Calculated properties

r2SCAN run on CsH2PO2 (space group Pnma) finished: band gap Eg neglecting spin-orbit coupling (r2SCAN) = 5.78 eV
r2SCAN run on rubidium uranium sulfide Rb2US4 (space group I4/mmm) finished: band gap Eg neglecting spin-orbit coupling (r2SCAN) = 0.68 eV